Calculated properties

Zr4Al2CN (P-3m1) / DFT (r2SCAN) / average DOS within approximately ±0.2 eV of the Fermi level 0.349 states/eV per atom
Nb4Te3 (R-3m) / rVV10 / average DOS within approximately ±0.2 eV of the Fermi level 1.157 states/eV per atom